First-principles data

the vapor-phase conversion of TaF5 and GeH3 into TaF4 and GeH3F by an abstraction mechanism was studied in ωB97X-D3(BJ), where its ΔS of reaction at 1 bar and 298 K equals 12.9 J/(mol K) and its ΣZPE(products) − ΣZPE(reactants) equals 6.1 kJ mol⁻¹. An O atom (bonded to 3 In and 1 Ga; 3.89 Å from the defect) at interstitial H (charge -1; as a hydroxyl; nearest metals Zn at 2.6 Å, In at 2.6 Å, In at 2.9 Å, In at 2.9 Å and In at 3.0 Å) in amorphous indium gallium zinc oxide with an atomic ratio of In:Ga:Zn = 2:1:2 was studied in r2SCAN (remark: not checked against measurements; a learned potential made the glass; it may ionize in a larger cell; metals trap two of the electrons, and in HSE06 such forms are almost never as stable as charge +1; without the cell's charged background, about 0.2 eV higher per unit of positive charge; with the core hole its sign may differ), where its initial-state oxygen 1s core-electron binding energy minus its mean value in the film without defects equals 0.26 eV and its change in the atom's initial-state O 1s binding energy on introducing the defect equals -0.17 eV. the reaction 5 MoCl5(g) + 3 SiCl4(g) + 37/2 H2(g) → Mo5Si3(s) + 37 HCl(g) was studied in rev-vdW-DF2 (remark: this method missed its lab check, putting depositions too far uphill), where its electronic contribution to the reaction energy equals 9.16 eV, its ΔG_rxn (200 °C, each gas at 1 bar) equals 1.77 eV, its ΔG_rxn (300 °C, each gas at 1 bar) equals 0.21 eV and its ΔG_rxn (400 °C, each gas at 1 bar) equals -1.31 eV. a shorted capacitor of polar (Pca21) Hf0.5Zr0.5O2 (001) between Mo(110) electrodes (8 cation planes thick, ordered alloy, bcc Mo strained to fit the film, abrupt single-domain model, polarization counted from cubic fluorite, with 1/2 O removed and 1/2 F added for each outermost cation at its top interface, polarized away from the top interface) was studied in LDA on r2SCAN+rVV10 geometries (remark: not checked against measurements), where its out-of-plane E-field in the film (negative if depolarizing) equals 0.2 MV/cm. An O atom (bonded to 1 In and 2 Zn; 2.46 Å from the defect) at an O vacancy (charge 0; the missing O was bonded to 1 In and 3 Zn; nearest metals In at 1.5 Å, Zn at 1.9 Å, Zn at 2.2 Å, Zn at 2.9 Å and Zn at 3.3 Å) in amorphous In-Zn-O with In:Zn = 1:1 was studied in r2SCAN (remark: such values missed their lab check; a learned potential made the glass; the sign means little, as η is near 1), where its ¹⁷O C_Q equals -4.18 MHz and its η_Q equals 0.94. Within r2SCAN+rVV10, the etch step (*Ge)2SiCl2 + Cl(g) → (*Ge)SiCl3 + *Ge• (Cl• breaking the Si-Ge back bond, from the Si side; once the site has reacted with 1 Cl2) on Si0.5Ge0.5(100)-(2×1) surface, each dimer atom capped by one Cl (at a site where one Si atom starts bonded to Cl at 2.03, Cl at 2.09, Ge at 2.37, Ge at 2.43 Å, 1.22 nm² cell) (remark: this method missed its lab check on barriers; a higher saddle may lie on the way; includes the strain of a crowded layer; one random arrangement of the alloy; semilocal DFT tends to lower or remove radicals' barriers; the path was followed in a higher electronic state; the saddle covers only a later part of the step; the saddle may be that of another motion; without the halogen atom's spin-orbit coupling) is found to have a transition state energy with respect to the separated reactants of -0.41 eV. Within HSE06, the complex formed by aluminum substituting for yttrium and fluorine substituting for oxygen in cubic Y2O3 (Ia-3) (in its lowest form at each charge) (remark: its two charges lie on unlike sites or axes; not checked against measurements) is found to have an acceptor level (0/−) above E_v of 5.10 eV, a pressure coefficient of the (0/-1) transition level relative to the valence band maximum of 76 meV/GPa and a pressure coefficient of E_C − ε(0/-1) of -47 meV/GPa. Within r2SCAN ΔSCF, an In atom (neighbours O at 2.08, 2.19, 2.20, 2.28, 2.29 and 2.48 Å; nearest metal Zn at 3.05 Å) in amorphous indium gallium zinc oxide with an atomic ratio of In:Ga:Zn = 2:1:3 (defect-free, quenched sample 6) (remark: not checked against measurements; a learned potential made the glass) is found to have a core-electron binding energy shift ΔCEBE of In 3d from the In mean in the defect-free film of 0.26 eV. BAs:Be (F-43m, N_Be = 5.7×10²⁰ cm⁻³, 1.56% of B sites) (periodic array of neutral dopants, at the undoped r2SCAN lattice, no spin-orbit coupling) was studied in LAK on r2SCAN geometries (remark: the same calculation in HSE06 missed its lab check), where its theoretical band gap change of the undoped host at the same hole concentration in a jellium background equals 0.009 eV, its optical effective mass of the undoped host with the same number of holes in a jellium background equals 0.338 m_0 and its unscreened plasmon energy of the undoped host at matched hole density in a homogeneous neutralizing background equals 1.53 eV. Substitutional cadmium in diamond (C) (charge +1, spin 3/2, about Td symmetry, nucleus: Cd with 12 C at 1.92 to 2.58 Å, part of the defect, 1.92 Å from the atom with the most spin) was studied in DD-PBE0 on HSE06 geometries, where its net spin within the atom's Voronoi cell equals 0.304 electrons. The complex formed by beryllium substituting for indium and magnesium substituting for indium in zinc-blende InP (charge 0, atom: Be with 4 P at 2.16 to 2.21 Å, part of the defect) was studied in r2SCAN ΔSCF (remark: such values missed their lab check, which had only other elements; one k-point can split like atoms by about 0.3 eV), where its Be 1s XPS chemical shift vs. Be on the In site (q = -1) equals 0.08 eV. The reaction Si-O + HBr → Si-Br + H-O of one molecule with one Si-O bond in non-crystalline HfSiO4 (at one 1.61 Å bond picked for a low transition state, with the attacked Si bonded to 4 O, and the leaving O to 1 Si and 1 Hf at an angle of 109° to the bond, at the transition state) was studied in r2SCAN+rVV10 (remark: a learned potential made the glass; other bonds change too; the attacked bond doesn't fully break; a higher saddle may lie on the way), where its d(Si–O) between the attacked and leaving atoms equals 1.73 Å, its Si···Br separation of the attacked centre and the guest molecule's Br equals 2.63 Å, its internuclear distance r from the transferred H to the Br of the attacking molecule equals 2.61 Å and its leaving O–transferred H separation equals 0.97 Å. Within RPBE, carbon interfacial diffusion at the coincidence-lattice interface of Mo(110) against Ta-terminated WC-type TaN(0001) (matched at 15:14 surface cells, rotated by 0.4°, TaN strained by 1.4% and -0.7%) (remark: the same calculation in r2SCAN missed its lab check; an idealized interface) is found to have a segregation energy referenced to the solute's lowest-energy site in bulk Mo (negative values favor segregation) of -1.99 eV. Within rev-vdW-DF2, the band of the bend of CH bonded to two C and Zr (the 5th highest in wavenumber of 6 such; 2 modes per cell) at the reacting site after the step O-SiMe3* + ZrCp(NMe2)3 → O-Zr(C5H5)(NMe2)2* + SiMe3(NMe2) (earlier: SiMe3(NMe2) binds at O-H and loses NMe2 as HNMe2) on α-cristobalite SiO2(101) slab bearing 4.9 single silanols (≡Si-OH) per square nanometer of surface (1.6 nm² cell) (remark: such values missed their lab check in r2SCAN+rVV10; the product may have lower forms) is found to have an intensity-weighted ⟨ν̃_harm⟩ of 882 cm-1. Within ωB97M-V/SMD//B3LYP-D4, the first transition state in the aqueous cleavage of the Si-O bond of Si(NH2)(OH)2-OSiH3 (a cluster model of silicon oxynitride) by water (helped by NH3) (3 further explicit waters, etchant at 1 mol/L, associative path; at this point: Si-O forms and H transfer) is found to have a Wiberg bond order (WBO) of the silicon–oxygen bond to the leaving group of 0.69, a q_IAO(central Si) of 1.84 e, an IAO partial charge of the leaving oxygen atom of -1.02 e and a Wiberg bond order (WBO) of the forming silicon–oxygen bond of 0.23. Within ωB97M-V//r2SCAN+rVV10, clean GaP(110) with adsorbed SiH2Cl2 (coverage 0.80 per nm², reacted: split into SiH2Cl (on P) and Cl (on Ga), 1 Si-Cl bond opened) (remark: the same calculation in r2SCAN+rVV10 missed its lab check; other products may be lower) is found to have an energy of reactive adsorption from the gas phase, negative for exothermic adsorption of -1.39 eV.